Simulation summary

In$_4$Al$_2$PAs$_5$ (P3m1, trigonal) by revTPSS → electron effective mass m* 0.05 m_0
BaPdAgCd (R3m) by LDA+SOC → computed band-gap energy 0.00 eV
BaSr$_2$Cd (I4/mmm, tetragonal) by HSE06 hybrid DFT → E$_f$ -0.17 eV per atom
AuPdSn (Imm2, orthorhombic) by DFT (PBEsol) → electronic DOS in a window of about ±0.4 eV centered on the Fermi energy 0.378 states/eV per atom, highest phonon frequency at q = 0 for the cell used in the calculation 191.9 cm-1, orientationally averaged unscreened plasma frequency 6.274 eV, orientationally averaged ρλ figure of merit 11.20 10⁻¹⁶ Ω m²
SnMoS$_3$Te (P3m1, trigonal) by HSE06+D3(BJ) (remark: without LO-TO splitting) → highest optical phonon frequency at Γ 469 cm-1
AsF$_3$ (Ama2, orthorhombic) by HSE06+D3 → computed band-gap energy 6.85 eV
AgNCO (P2$_1$/m, monoclinic), -4.5% strain applied along the [100] axis by MN12-L → computed band-gap energy 2.86 eV
Sc$_2$Ti$_2$BiSb (I4mm, tetragonal) by r²SCAN+rVV10 → computed band-gap energy 0.00 eV
polar orthorhombic HfO$_2$ (Pca2$_1$, orthorhombic), -4.5% strain applied along the [001] axis by r²SCAN0 → computed band-gap energy 7.22 eV [observed: unstrained HfO2 (amorphous): band gap = 5.7 eV (electron energy loss spectroscopy)]
Ag2HgSnS3Se (Cm), -1% uniaxial strain along [010] by r2SCAN meta-GGA → atomic volume 25.4 Å3/atom
Cu2ZnSnS3Se (P1), +2% uniaxial strain along [010] by DFT (PBEsol) (remark: doubtful: the gap is so narrow that the bands may be crossed or inverted) → computed band-gap energy 0.04 eV
MgLaCu$_2$ (R-3m, rhombohedral) by DFT (PBEsol) → phonon contribution to the basal-plane electrical resistivity at 300 K 18.75 μΩ-cm, phonon contribution to the c-axis resistivity at 300 K 53.70 μΩ-cm, electron-phonon coupling constant λ 0.462, electronic mean free path at T = 300 K 5.250 nm
Pd$_2$Te$_2$IBr$_3$ (Pm, monoclinic) by r²SCAN+D3(BJ) (remark: doubtful: the gap is so narrow that the bands may be inverted) → harmonic mean of the directional hole effective masses 0.705 m_0
Heusler MnPd$_2$In by rVV10 → softest optical mode frequency at q = 0 (negative if unstable) 111.7 cm-1
Al$_3$PAsSb (Cm, monoclinic), external pressure of 0.5 GPa by r2SCAN meta-GGA (remark: without LO-TO splitting) → highest optical phonon frequency at Γ 421 cm-1
ZrTi$_5$O$_2$ (Imm2, orthorhombic) by r²SCAN+D3(BJ)-ATM (remark: doubtful: the cells may differ in a second way, such as a distortion that only some of them made, so their differences needn't come from the stated change) → electronic DOS in a window of about ±0.4 eV centered on the Fermi energy 0.547 states/eV per atom
NbW$_3$ (P4/mmm, tetragonal) by HSE06 hybrid DFT → bulk modulus B 293 GPa
Zr$_2$Pt$_2$GeC (R3m, rhombohedral) by r2SCAN meta-GGA → electron effective mass m* 0.12 m_0
WMoRu$_6$ (P-6m2, hexagonal) by r²SCAN+D3(BJ)+SOC → atomic volume 13.9 Å3/atom
Ta5Nb3Pt2 (Amm2) by r2SCAN meta-GGA → average distance d$_{avg}$ from Ta to the 14 nearest atoms 3.033 Å
In$_3$Ga$_2$P$_4$Sb (Cm, monoclinic), sheared by +1.5% between the [100] and [010] axes by HSE06 hybrid DFT → computed band-gap energy 1.17 eV
NaScS2 (R3m) by M06-SX → computed band-gap energy 3.12 eV
Zn$_2$STe (P3m1, trigonal), +3% strain applied along the [0001] axis by r2SCAN meta-GGA → average strain perpendicular to the loading direction -0.654 %
Sc4AsSe3 (Cmmm), +3% biaxial strain in the (001) plane by HSE06 hybrid DFT → computed band-gap energy 0.00 eV